{"formula": "FeCsAsF6", "sg": "C2, monoclinic", "xc": "DFT-HSE06", "largest absolute integrated magnetization in any Fe atomic sphere [Bohr magnetons]": 3.36}
{"formula": "GaZnNi4", "sg": "C2/m, monoclinic", "xc": "DFT-r2SCAN", "ρλ along the worst axis [×10⁻¹⁶ Ω m²]": 9.54}